First-principles data

A (10-10)-oriented surface of anti-CdI2-type Ti2O (thickness t = 5.2 Å) was studied in PBE, where its work function φ equals 3.6 eV.